[RPBE//rev-vdW-DF2] Ru(Me-amd)2(CO)2 adsorbed on Al-terminated RuAl(100) precovered with 1.9 Me-amd per nm², 1.61 nm² cell, Me-amd: N,N'-dimethylacetamidinate (remark: the same calculation in rev-vdW-DF2 missed its lab check on clean surfaces): E_ads (negative if bound) = 1.49 eV, shift in adsorption energy vs. the clean surface (positive if weaker) = 1.56 eV
[rev-vdW-DF2] Ru(tmm)(CO)3 adsorbed on Ru(10-15) precovered with 11.8 H per nm², 1.69 nm² cell, tmm: trimethylenemethane (remark: this method missed its lab check on clean surfaces; a ligand is bound by another atom than usual): E_ads (negative if bound) = -3.48 eV
[optB88-vdW//rev-vdW-DF2] Co(Me-amd)2 adsorbed on Co/Si-terminated CoSi2(110), Me-amd: N,N'-dimethylacetamidinate (remark: the same calculation in rev-vdW-DF2 missed its lab check): E_ads (negative if bound) = -3.50 eV, reaction energy to form it from solid cobalt and gaseous CH₄, NH₃ and H₂ = 6.87 eV
[optB88-vdW//rev-vdW-DF2] HBr adsorbed on the (010) surface of ScSi with mixed Sc/Si termination (lattice parameters c < a < b) (remark: the same calculation in rev-vdW-DF2 missed its lab check; some starts fell apart, so it may be short-lived): E_ads (negative if bound) = -0.51 eV